Calculated properties

| formula | space group | functional | result |
|---|---|---|---|
| Ca2CuAg | Amm2 | r²SCAN | elastic stiffness constant C44 20.7 GPa; elastic stiffness constant C55 23.6 GPa; elastic stiffness constant C66 21.7 GPa |
| rhombohedral AgIn(SO4)2 | R-3 | r²SCAN | elastic stiffness constant C15 1.5 GPa |